DFT results

| formula | case | theory | remark | I Bader charge (ground state) [e] | net Bader charge of the core-ionized iodine atom, core-hole charge included [e] | adsorbate's uptake of Bader electrons in response to core ionisation (overstates the charge transfer) |
|---|---|---|---|---|---|---|
| (2×2)-O_fcc/Ir(111) at θ_O = 0.25 | I atom (bonded to 3 Ir of the surface; accepting an H bond from O) of reacted HI (split into I (on Ir) and H (on O)), 0.98 nm⁻² coverage | r²SCAN on r²SCAN+rVV10 geometries | other products may be lower | 0.00 | 0.16 | 0.84 |